compound, symmetry, case, method, remark, result
spinel CdIn2O4, Fd-3m, -1.2% biaxial strain in the (111) plane, HSE06 hybrid DFT, -, "computed smallest direct gap 2.672 eV; energy relative to the unstrained cell 3.223 meV/atom; mean in-plane stress, positive in tension -3.135 GPa"
D022 tantalum trialuminide, -, -1% biaxial strain in the (001) plane, r2SCAN meta-GGA, -, "density of states within about 0.2 eV of the Fermi level 0.149 states/eV per atom; energy relative to the unstrained cell 3.525 meV/atom; mean in-plane stress, positive in tension -3.682 GPa; mean Fermi velocity 3.544 10⁵ m/s"
hexagonal LiAuC2, "P-6m2, #187", -, HSE06 hybrid DFT, -, formation energy 0.20 eV/atom
MgBiO3, R-3, -, WC, -, hole mass (harmonic mean over directions) 1.674 m_e
hexagonal Ni3Sb, "P63/mmc, #194", -, PBEsol+SOC, -, density of states within about 0.4 eV of the Fermi level 0.807 states/eV per atom
CdZn2In2O6, R3m, at 5 GPa, MACE-MPA-0 (machine-learned potential), without LO-TO splitting, highest zone-center phonon 660 cm-1
NbPdGa, I4mm, -, DFT (PBEsol), -, bulk modulus 187 GPa
triclinic YLu3S8, "P1, #1", -, r²SCAN+rVV10, -, computed smallest direct gap 2.379 eV
rhombohedral Ba2BiSbO6, "R-3, #148", at 2 GPa, DFT (PBEsol), -, static dielectric constant 29.2
BaLa2TiO6, C2/m, -, vdW-DF2, -, computed smallest direct gap 3.027 eV
PbZn3Te4, R3m, on the lattice of HgZn3Te4, HSE06 hybrid DFT, -, mean distance to the nearest neighbour 2.654 Å; mean distance from the Pb site to its 4 nearest neighbours 3.029 Å
orthorhombic Ni5ZnAl2, "Cmmm, #65", -, HSE06 hybrid DFT, doubtful: it includes the strain energy of another functional's geometry, formation energy -0.46 eV/atom